Computed values

* Ga3AlP2As2 [No. 42], neutral V_Ga center (site 1 of 2), 32-atom cell, from the pure elements: DFT-r2SCAN defect formation enthalpy ΔH_f 4.33 eV
* Ag2Cu3NiSn2 [No. 6], neutral Cu_Ag center (next to 2 Ag, 6 Cu and 4 Sn), 32-atom cell, from the pure elements: PET-OMat-S (machine-learned potential) defect formation enthalpy ΔH_f -0.17 eV
* Zn8S5Se3 [No. 160], neutral V_Se center (site 3 of 3), 48-atom cell, from the pure elements: DFT-PBEsol defect formation enthalpy ΔH_f 3.27 eV
* TiCuAl [No. 187], neutral Al_Cu center, 36-atom cell, from the pure elements: DFT (LDA) (remark: doubtful: it includes the strain energy of another functional's geometry) defect formation enthalpy ΔH_f -0.60 eV
* ZrTaC2 [P3m1], neutral C vacancy (site 3 of 6), 36-atom cell, from the pure elements: DFT-r2SCAN defect formation enthalpy ΔH_f 0.79 eV
* PbSnSTe [No. 2], neutral S_Sn center, 32-atom cell, from the pure elements: SOGGA (remark: doubtful: it includes the strain energy of another functional's geometry) defect formation enthalpy ΔH_f 1.64 eV
* VPt2S4Te2 [No. 2], neutral Te_V center, 36-atom cell, from the pure elements: SevenNet-0 (machine-learned potential) (remark: doubtful: it includes the strain energy of another functional's geometry) defect formation enthalpy ΔH_f 2.73 eV
* SnSi7Ge8 [P-42m], neutral Si vacancy (site 3 of 4), 32-atom cell, from the pure elements: DFT-PBEsol defect formation enthalpy ΔH_f 2.14 eV
* Sc3S4 [No. 139], neutral V_Sc center (site 2 of 2), 35-atom cell, Sc-rich: PET-OMAD-S (machine-learned potential) defect formation enthalpy ΔH_f 3.50 eV
* Cu2Cr3SbSe8 [No. 166], neutral V_Se center (next to 3 Cr and 1 Cu), 28-atom cell, from the pure elements: DFT-r2SCAN defect formation enthalpy ΔH_f 2.41 eV
* Si2C [No. 10], neutral C_i center, 24-atom cell, Si-rich: LAK (remark: doubtful: it includes the strain energy of another functional's geometry) defect formation enthalpy ΔH_f 1.40 eV
* Ti2Ga [No. 139], neutral Ga_Ti center, 27-atom cell, Ga-rich: DFT-HSE06 (remark: doubtful: it includes the strain energy of another functional's geometry) defect formation enthalpy ΔH_f -0.56 eV
* TaNb3Co8 [No. 156], neutral Co_Nb center (next to 12 Co and 4 Nb), 36-atom cell, from the pure elements: PET-OMat-S (machine-learned potential) defect formation enthalpy ΔH_f 0.43 eV
* HfNbRh6 [No. 123], neutral Hf_Rh center (site 1 of 2), 32-atom cell, from the pure elements: PET-OMat-S (machine-learned potential) defect formation enthalpy ΔH_f 0.15 eV
* La2RuN3 [No. 71], neutral V_La center, 30-atom cell, from the pure elements: BLYP (remark: doubtful: it includes the strain energy of another functional's geometry) defect formation enthalpy ΔH_f 6.32 eV
* MgYAg6 [No. 12], neutral V_Ag center (next to 8 Ag, 3 Mg and 1 Y), 32-atom cell, from the pure elements: DFT-PBEsol defect formation enthalpy ΔH_f 0.94 eV
* Ti7TaC4 [No. 160], neutral V_Ti center (site 3 of 3), 24-atom cell, from the pure elements: MACE-MPA-0 (machine-learned potential) defect formation enthalpy ΔH_f 4.14 eV
* WMoIrAg [Pmm2], neutral W-on-Ag antisite (next to 4 Ag, 6 Mo and 2 W), 32-atom cell, from the pure elements: PET-OMat-S (machine-learned potential) defect formation enthalpy ΔH_f -0.60 eV
* Rh5AuIn4 [No. 123], neutral V_In center (14-fold site), 40-atom cell, from the pure elements: DFT-r2SCAN defect formation enthalpy ΔH_f 3.07 eV
* YGaAl2 [No. 123], neutral Y_i center, 32-atom cell, from the pure elements: DFT-r2SCAN defect formation enthalpy ΔH_f 0.66 eV
* Mo4S7Te [Cm], neutral S vacancy (site 4 of 7), 24-atom cell, from the pure elements: r2SCAN+D3(BJ) defect formation enthalpy ΔH_f 3.29 eV
* Mn3Cu3Se8 [R-3m], neutral Mn-on-Cu antisite (4-fold site), 28-atom cell, from the pure elements: DFT-r2SCAN defect formation enthalpy ΔH_f -1.04 eV
* cubic perovskite SrFeO3 [No. 221], neutral V_O center, 35-atom cell, from the pure elements: DFT-PBEsol defect formation enthalpy ΔH_f 1.85 eV
* MgCdZn2O4 [No. 82], neutral Zn_Cd center, 32-atom cell, from the pure elements: SevenNet-0 (machine-learned potential) defect formation enthalpy ΔH_f -0.78 eV